Within r2SCAN+rVV10, IrCl4F6 [#14] is found to have a Bader volume averaged over Ir sites of 10.2 Å3, a Bader volume averaged over Cl sites of 25.7 Å3 and a Bader volume averaged over F sites of 14.4 Å3. Within r2SCAN+U+rVV10, Ca<sub>3</sub>Fe<sub>2</sub>O<sub>5</sub>Br<sub>2</sub> [I4/mmm, #139] is found to have a Bader volume averaged over Ca sites of 12.6 Å3, a Bader volume averaged over Fe sites of 7.6 Å3, a Bader volume averaged over O sites of 13.1 Å3 and a Bader volume averaged over Br sites of 34.1 Å3. Within r2SCAN, ordered Sr<sub>0.5</sub>Ca<sub>0.5</sub>PdZn [P-3m1, #164] is found to have a Bader volume averaged over Sr sites of 20.2 Å3, a Bader volume averaged over Ca sites of 13.8 Å3, a Bader volume averaged over Pd sites of 29.4 Å3 and a Bader volume averaged over Zn sites of 20.7 Å3. CaTaB<sub>4</sub> [P6/mmm, #191] was studied in r2SCAN, where its Bader volume averaged over Ca sites equals 11.9 Å3, its Bader volume averaged over Ta sites equals 11.4 Å3 and its Bader volume averaged over B sites equals 9.7 Å3. Ti2RuIr [Fm-3m] was studied in r2SCAN, where its Bader volume averaged over Ti sites equals 9.0 Å3, its Bader volume averaged over Ru sites equals 18.5 Å3 and its Bader volume averaged over Ir sites equals 22.0 Å3. Within r2SCAN+rVV10, palladium ditelluride (PdTe<sub>2</sub>) [P-3m1, #164] is found to have a Bader volume averaged over Pd sites of 18.3 Å3 and a Bader volume averaged over Te sites of 27.6 Å3. Nb2FeAl3 [P63/mmc] was studied in r2SCAN, where its Bader volume averaged over Nb sites equals 17.1 Å3, its Bader volume averaged over Fe sites equals 21.3 Å3 and its Bader volume averaged over Al sites equals 11.7 Å3. Within r2SCAN, Ba<sub>2</sub>RhGa<sub>7</sub> [P-4m2, #115] is found to have a Bader volume averaged over Ba sites of 25.6 Å3, a Bader volume averaged over Rh sites of 22.9 Å3 and a Bader volume averaged over Ga sites of 20.5 Å3. BaBiO(BO<sub>3</sub>) [Pnma, #62] was studied in r2SCAN, where its Bader volume averaged over Ba sites equals 23.5 Å3, its Bader volume averaged over Bi sites equals 21.7 Å3, its Bader volume averaged over B sites equals 1.6 Å3 and its Bader volume averaged over O sites equals 15.3 Å3. Nb5B2As [I4/mcm] was studied in r2SCAN, where its Bader volume averaged over Nb sites equals 14.5 Å3, its Bader volume averaged over B sites equals 11.3 Å3 and its Bader volume averaged over As sites equals 19.1 Å3. Within r2SCAN, BaInSn<sub>3</sub> [Cmcm, #63] is found to have a Bader volume averaged over Ba sites of 30.6 Å3, a Bader volume averaged over In sites of 28.5 Å3 and a Bader volume averaged over Sn sites of 33.6 Å3. Within r2SCAN+rVV10, ordered In<sub>1.75</sub>Ga<sub>0.25</sub>Bi [C2/m, #12] is found to have a Bader volume averaged over In sites of 27.3 Å3, a Bader volume averaged over Ga sites of 26.6 Å3 and a Bader volume averaged over Bi sites of 35.4 Å3. Cu2AlCrO4 [P-3m1] was studied in r2SCAN+U, where its Bader volume averaged over Cu sites equals 13.6 Å3, its Bader volume averaged over Al sites equals 3.3 Å3, its Bader volume averaged over Cr sites equals 7.4 Å3 and its Bader volume averaged over O sites equals 11.3 Å3. Co<sub>4</sub>NiRhIr<sub>2</sub> [P4/mmm, #123] was studied in r2SCAN, where its Bader volume averaged over Co sites equals 10.1 Å3, its Bader volume averaged over Ni sites equals 10.8 Å3, its Bader volume averaged over Rh sites equals 14.2 Å3 and its Bader volume averaged over Ir sites equals 16.9 Å3. C10H15N5O4 [P21] was studied in r2SCAN+rVV10, where its Bader volume averaged over C sites equals 7.1 Å3, its Bader volume averaged over H sites equals 4.5 Å3, its Bader volume averaged over O sites equals 15.9 Å3 and its Bader volume averaged over N sites equals 15.0 Å3. Within r2SCAN, Cs<sub>2</sub>NaZrOF<sub>5</sub> [I4mm, #107] is found to have a Bader volume averaged over Cs sites of 31.9 Å3, a Bader volume averaged over Na sites of 8.8 Å3, a Bader volume averaged over Zr sites of 10.2 Å3, a Bader volume averaged over O sites of 17.5 Å3 and a Bader volume averaged over F sites of 15.7 Å3.